DFT results

Task: estimate the LAK on r²SCAN geometries result for a Ga atom (bonded to 4 O; 3.68 Å from the defect) at an O vacancy (charge +2; the missing O was bonded to 2 In and 1 Ga; nearest metals In at 2.3 Å, Ga at 2.9 Å, In at 3.0 Å, Ga at 3.7 Å and Ga at 3.8 Å) in amorphous form of InGaZnO4 (remark: such values missed their lab check; a learned potential made the glass).
Answer: ⁷¹Ga quadrupole coupling C_Q (eQV_zz/h) -9.6 MHz

Task: estimate the HSE06 on r²SCAN geometries result for a Ga atom (bonded to 5 O; 3.99 Å from the defect) at interstitial H (charge -1; as H on metal; nearest metals Ga at 1.5 Å, Zn at 2.6 Å, Ga at 3.0 Å, Ga at 3.0 Å and Ga at 3.1 Å) in amorphous 1:3:2 indium-gallium-zinc oxide (remark: such values missed their lab check; a learned potential made the glass; usually not the lowest form at this charge).
Answer: ⁷¹Ga quadrupole coupling C_Q (eQV_zz/h) -13.2 MHz

Task: estimate the r²SCAN with semicore states result for a Ga atom (bonded to 5 O at 1.89 to 1.99 Å) in amorphous form of Ga2O3 (defect-free, quenched sample 2) (remark: such values missed their lab check; a learned potential made the glass).
Answer: ⁷¹Ga quadrupole coupling C_Q (eQV_zz/h) 15.4 MHz